Computed values

According to HSE06, Nb4VCrC2N4 (Cm) (-3% biaxial strain in the (100) plane) has a theoretical band gap of 0.00 eV.
At the PET-MAD-S 1.6 (machine-learned potential) level, Lu3ScIn4 (I4/mmm) shows a bulk modulus of 56 GPa.
According to SCAN+rVV10, layered LiCoO2 (R-3m) (+1.2% uniaxial strain along [1-100]) has a theoretical band gap of 2.26 eV.
At the PET-OMat-S (machine-learned potential) level, LiAgAl₂Te₄ (No. 121) shows a heat of formation of -0.53 eV per atom.
At the mBEEF level, Sc2RuIn (P4/mmm) (at 6 GPa) shows a density of states within about 0.2 eV of the Fermi energy of 0.345 states/eV per atom and a Fermi velocity averaged over the Fermi surface of 5.769 10⁵ m/s.
At the HSE06+BSE level, cubic perovskite AgTaO₃ shows a 589 nm refractive index with excitonic contributions included of 2.473.
According to HISS, CoNi3 (R-3m) (+1.6% biaxial strain in the (0001) plane) (remark: doubtful: it relaxed to a cell whose proportions differ from the given one's by over 8%) has a theoretical band gap of 0.00 eV.
According to PBEsol, half-Heusler TiCoSb ((001)-plane biaxial strain: +0.8%) has an average volume per atom of 16.6 Å³ per atom.